crystal, space group, functional, formation energy [eV per atom]
hexagonal LaNiAl, P-62m, DFT-PBEsol, -0.51